DFT results

Task: estimate the PBEsol result for the N interstitial in the (211) twin boundary of WSi2 with the C11b structure (one segregated atom for every 0.85 nm² of boundary) (remark: not checked against measurements).
Answer: ΔW_sep per solute atom (Rice-Wang), solute at the most stable site of either fracture surface, negative for embrittlement -1.86 eV

Q: What does transition-state theory on optB88-vdW//r²SCAN+rVV10 give for the reaction [C6H13S]* + Ru(EtCp)2 → EtCp* + [C6H13S]Ru(EtCp) (Ru(EtCp)2 = bis(ethylcyclopentadienyl)ruthenium) at a full inhibitor layer of hexanethiol (bound by HexSH → C6H13S* + ½ H2; 5.6 per nm²), less one molecule per cell, on TiN (100), bare (lateral cell area 1.78 nm², under 10 Pa of gas) (remark: not checked against measurements; from a constrained structure, not a true saddle; the final products' energy is unknown; with estimated vibrations)?
A: The log10(net TOF / s⁻¹) at 150 °C, without competing reactions is -61.4, the log10(net TOF / s⁻¹) at 250 °C, without competing reactions is -49.9 and the log10(net TOF / s⁻¹) at 350 °C, without competing reactions is -42.0.

Task: estimate the B2GP-PLYP-D3(BJ)//ωB97X-D3(BJ) result for the gas-phase ion-pair process e⁻ + Co(CO)(NO)(PF3) → Co(CO)(NO)⁺ + PF3⁻ + e⁻ (remark: not checked against measurements).
Answer: reaction threshold energy from thermochemistry at 0 K 8.85 eV

Q: What does harmonic transition-state theory on optB88-vdW//rev-vdW-DF2 give for breakdown of CCC already adsorbed on molybdenum (111) into C2* and adsorbed C (remark: the same calculation in rev-vdW-DF2 missed its lab check on barriers)?
A: The log10 of the forward rate coefficient in s⁻¹ at 200 °C is 5.9, the log10 of the forward rate coefficient in s⁻¹ at 300 °C is 7.1, the log10 of the forward rate coefficient in s⁻¹ at 400 °C is 8.0 and the log10(k_rev/s⁻¹) at 300 °C, per site at unit coverages is -2.1.

Task: estimate the HSE06 on r²SCAN geometries result for an O atom (bonded to 1 Ga and 3 Zn; to 1 Ga and 2 Zn without the defect; 2.41 Å from the defect) at an O vacancy holding one H (charge -1; as H on metal; the missing O was bonded to 1 Ga and 2 Zn; nearest metals Zn at 1.6 Å, Zn at 1.7 Å, Zn at 2.1 Å, Zn at 2.2 Å and Zn at 3.3 Å) in amorphous In-Ga-Zn oxide (In:Ga:Zn = 1:1:4) (remark: such values missed their lab check; a learned potential made the glass; it may ionize in a larger cell; metals trap two of the electrons, and in HSE06 such forms are almost never as stable as charge +1; includes a lasting rearrangement of the glass).
Answer: ¹⁷O quadrupole coupling constant (C_Q) 2.14 MHz

Task: estimate the RPBE on rescaled r²SCAN geometries result for a freestanding (0001) thin film (t = 1.75 nm) of molybdenum phosphide (MoP) (P-6m2, hexagonal) (11-atomic-layer slab, Mo termination on both surfaces, ordered N overlayer adsorbed on the upper one at a coverage of 5.5 atoms/nm², 300 K, current ∥ [11-20]) (remark: not checked against measurements).
Answer: Sharvin conductance per width GSh/W at a Fermi-level offset of -0.2 eV 10.5 G₀/nm, Sharvin conductance per width GSh/W at a Fermi-level offset of -0.1 eV 10.3 G₀/nm, Sharvin conductance per width GSh/W at a Fermi-level offset of +0.1 eV 9.91 G₀/nm and Sharvin conductance per width GSh/W at a Fermi-level offset of +0.2 eV 9.47 G₀/nm

Task: estimate the HSE06 result for interstitial Mg (Mg_i) in wurtzite beryllia (P63mc, hexagonal) (chemical potentials referenced to the elemental phases) (remark: a lower state may be missing; the guest may have taken a host atom's site; not checked against measurements).
Answer: E_form at the VBM (q = 0) 9.38 eV

Q: What does r2SCAN give for an O atom (of a hydroxyl; neighbours In at 2.15 Å (which has 5 O), In at 2.19 Å (6 O); H at 0.972 Å; 0.97 Å from the defect) at interstitial H (charge +1; as a hydroxyl; nearest metals Zn at 2.6 Å, In at 2.6 Å, In at 2.7 Å, Ga at 3.4 Å and Ga at 3.4 Å) in amorphous InGaZnO4 (cooled at 270 K/ps) (remark: such values missed their lab check; a learned potential made the glass)?
A: The ¹⁷O quadrupole coupling constant (C_Q) is -6.23 MHz and the EFG tensor asymmetry is 0.41.